{"compound": "AlIn3O6", "space_group": "R3", "method": "HSE06", "volume [Å3/atom]": 11.5}
{"compound": "Ga4Hf12Y6N9", "space_group": "C2/m", "method": "r²SCAN", "modulus of rigidity (G) [GPa]": 105, "Young's modulus E [GPa]": 257}
{"compound": "Co2MgSc2", "space_group": "P4/mbm", "method": "r²SCAN", "E_form [eV/atom]": -0.10}
{"compound": "ZrSrB2S6", "space_group": "R-3", "method": "r²SCAN", "magnetic moment [μ_B/atom]": 0.00}
{"compound": "strontium thioaluminate (SrAl2S4)", "space_group": "I422", "method": "r²SCAN", "density [g/cm3]": 2.71, "signed distance to the hull of all other phases (positive above) [meV per atom]": 27, "cohesive energy of the solid [eV/atom]": 4.64}
{"compound": "Hf2Ba3K2O5ClF5", "space_group": "P4/nmm", "method": "r²SCAN", "magnetic moment [μ_B/atom]": 0.00}
{"compound": "Hf3MgBa4O11", "space_group": "Pmmm", "method": "r²SCAN", "modulus of rigidity (G) [GPa]": 80, "Young's modulus E [GPa]": 204}
{"compound": "Zn5Cu7Ni14RbTe2", "space_group": "P4mm", "method": "r²SCAN", "E_form [eV/atom]": -0.13}
{"compound": "Sb4Te3Se6(01-12) slab", "space_group": "P-3m1", "method": "r2SCAN+rVV10", "surface energy γ [J m-2]": 0.24}
{"compound": "indium(II) sulfide (InS)", "space_group": "P6_3/mmc", "method": "r2SCAN+rVV10", "magnetic moment [μ_B/atom]": 0.00}
{"compound": "Th2CsSb3", "space_group": "P-3m1", "method": "r²SCAN", "compression modulus [GPa]": 38}
{"compound": "Sn2Cd2Sb3As", "space_group": "C2", "method": "the study of doping limits (r2SCAN+rVV10, against HSE06's band edges)", "n-type pinning energy below the CBM [eV]": -0.50, "lowest Fermi level attainable by p-type doping, referenced to the VBM [eV]": -0.15, "lower of the n-type and p-type doping limits [eV]": -0.50}
{"compound": "WCa2TeO8", "space_group": "P2/c", "system": "neutral O vacancy, O-rich", "method": "r²SCAN", "formation energy E_f [eV]": 1.21}
{"compound": "AlLu3C3", "space_group": "Pnma", "method": "r²SCAN", "modulus of rigidity (G) [GPa]": 80, "Young's modulus E [GPa]": 199}
{"compound": "GaAl4Cr2V5O18", "space_group": "P-1", "system": "(001) surface", "method": "r²SCAN", "remark": "on (001), next to Ga and O", "energy of dissociatively adsorbed H2 with adjacent fragments, using the r²SCAN functional [eV]": -0.57}
{"compound": "MgSe2", "space_group": "Pnnm", "method": "r²SCAN", "high-frequency dielectric constant ε_∞ (r2SCAN)": 6.32}
{"compound": "BiGa2Au2Pt4Mg3", "space_group": "I4/mmm", "method": "r²SCAN", "compression modulus [GPa]": 114}
{"compound": "divanadium pentoxide (V2O5)", "space_group": "P4_1", "method": "r2SCAN+U", "compression modulus [GPa]": 23, "experiment": "V2O5 (Pmmn): bulk modulus = 50 GPa"}
{"compound": "InHf3Se6", "space_group": "P-31m", "system": "(0001) surface", "method": "r2SCAN+rVV10", "work function Φ [eV]": 3.92}
{"compound": "Nb11N14", "space_group": "P3_1", "method": "r²SCAN", "E_form [eV/atom]": -1.19}
{"compound": "Sr2LaV2O7", "space_group": "Cmcm", "method": "r²SCAN", "energy change from FM to the most stable non-FM ordering [meV per magnetic atom]": -14}
{"compound": "CoNi2OsRhPt4", "space_group": "I4mm", "method": "r²SCAN", "modulus of rigidity (G) [GPa]": 124, "Young's modulus E [GPa]": 321}
{"compound": "As2S7", "space_group": "Imm2", "method": "r2SCAN+rVV10", "volume [Å3/atom]": 25.8}
{"compound": "ZnHg2MgTe4", "space_group": "I-42m", "method": "r2SCAN+rVV10", "density [g/cm3]": 6.37, "signed distance to the hull of all other phases (positive above) [meV per atom]": 14, "cohesive energy of the solid [eV/atom]": 2.31}
{"compound": "Be2GeSiN4", "space_group": "I-4", "method": "r²SCAN", "modulus of rigidity (G) [GPa]": 170, "Young's modulus E [GPa]": 407}
{"compound": "NdHSe", "space_group": "P4/nmm", "method": "r2SCAN+rVV10", "volume [Å3/atom]": 18.4}
{"compound": "In2Se", "space_group": "P63/mmc", "method": "r2SCAN+rVV10", "magnetic moment [μ_B/atom]": 0.00}
{"compound": "Li7Cu(SO4)4·4H2O", "space_group": "P1", "method": "r²SCAN", "magnetic moment [μ_B/atom]": 0.00}
{"compound": "Ba2HfTaO6", "space_group": "P63/mmc", "system": "(10-11) surface", "method": "r²SCAN", "remark": "perhaps lowered by a distortion", "surface energy γ [J m-2]": 1.36}
{"compound": "Al4Ba", "space_group": "Imma", "method": "r²SCAN", "E_form [eV/atom]": -0.06, "experiment": "Al4Ba (I4/mmm): formation enthalpy = -28 kcal/mol (298 K)"}
{"compound": "SrBa5O6", "space_group": "C2/m", "system": "Au at an interstitial site", "method": "r2SCAN, against HSE06's band edges", "position of the defect's donor level below E_CBM [eV]": 0.28, "trap depth of the deepest defect level, relative to the nearest band edge [eV]": 0.28}
{"compound": "V16N17", "space_group": "P-6m2", "method": "r²SCAN", "remark": "the magnetic order is undecided", "magnetic moment [μ_B/atom]": 0.02}